compound	space group	case	theory	mean atomic volume [Å³/atom]
Ti₇Ni₆	R3̄m, #166	-	SevenNet-l3i5 (machine-learned potential)	13.6
MgTi₂O₄	Cmcm, #63	(001) biaxial strain, ε = -3%	r²SCAN	9.4
La₄CoBiSb	Amm2, #38	ε_[100] = +3%, uniaxial	r²SCAN	30.9
AgScTe₂	I4̄2d, #122	-	TM	33.2